{"formula": "TiO2(101) (anatase, clean surface)", "case": "surface Ti atom (bonded to 5 O, and to N of the adsorbate; 0.6 Å below the adsorbate-free surface's top heavy atom; one of 3 alike) beside the adsorbed product of the step Ta(NMe2)5 → Ta(NMe2)4* + NMe2*, adsorbate coverage of 0.86 per nm²", "xc": "r2SCAN ΔSCF on r2SCAN+rVV10 geometries", "remark": "its lab check passed, but had no case like this; its calibration, in a metal, may not carry over; the product may have lower forms; less sure, as electrons probably drifted into a level that the hole pulls down; less sure for a transition metal in a compound", "Ti 2p3/2 core ionization energy (relative to the vacuum level of the surface with no adsorbate, calibrated using one experimental peak) [eV]": 463.04}